* tetragonal CaAu2Ge2 (No. 139): PBEsol+D3(BJ) E_form -0.50 eV per atom
* orthorhombic TlSbS3 (No. 36): vdW-DF3-opt2 E_form -0.26 eV per atom
* orthorhombic W3Cu (No. 71): LDA (remark: doubtful: it includes the strain energy of another functional's geometry) E_form 0.35 eV per atom
* orthorhombic Rh2AuZn3 (No. 65): HSE E_form -0.52 eV per atom